[r²SCAN] Ti3WZn2 (P4/mmm): D(E_F) with spin-orbit interaction = 0.72 per eV per atom, cohesive energy E_c including the spin-orbit interaction = 4.25 eV/atom
[r²SCAN] HfPdAl (Pnma): D(E_F) with spin-orbit interaction = 0.56 per eV per atom
[r²SCAN] SrScZrPt2 (I-4m2): D(E_F) with spin-orbit interaction = 0.88 per eV per atom
[r²SCAN] Co3Ni2Ir3 (C2/m): D(E_F) with spin-orbit interaction = 1.16 per eV per atom, cohesive energy E_c including the spin-orbit interaction = 5.21 eV/atom
[r²SCAN] YIr3Ga2 (P6/mmm): D(E_F) with spin-orbit interaction = 0.57 per eV per atom
[r²SCAN] HoIr (Pm-3m) (remark: 4f levels left out): D(E_F) with spin-orbit interaction = 0.30 per eV per atom
[r²SCAN] Ca2Rh3CuSn4 (P-4m2): D(E_F) with spin-orbit interaction = 0.55 per eV per atom
[r2SCAN+rVV10] In4Bi3 (R-3): D(E_F) with spin-orbit interaction = 0.48 per eV per atom
[r²SCAN] CaPaNi2P2 (P-3m1): D(E_F) with spin-orbit interaction = 0.55 per eV per atom
[r²SCAN] NiPt6Au (P4/mmm): D(E_F) with spin-orbit interaction = 1.00 per eV per atom
[r²SCAN] MnPdSb4 (P2/m): D(E_F) with spin-orbit interaction = 0.35 per eV per atom
[r²SCAN] Ta6VAl (Pm-3): D(E_F) with spin-orbit interaction = 0.88 per eV per atom, cohesive energy E_c including the spin-orbit interaction = 6.75 eV/atom
[r²SCAN] Ta4Nb2Zn3C3 (C2/c): D(E_F) with spin-orbit interaction = 0.23 per eV per atom, cohesive energy E_c including the spin-orbit interaction = 6.29 eV/atom
[r²SCAN] SmIrGe2 (Immm): D(E_F) with spin-orbit interaction = 0.32 per eV per atom
[r²SCAN] HfTi2Ni2Pd2As4 (Pm): D(E_F) with spin-orbit interaction = 0.15 per eV per atom
[r2SCAN+rVV10] In6SnBi2 (C2/m): D(E_F) with spin-orbit interaction = 0.46 per eV per atom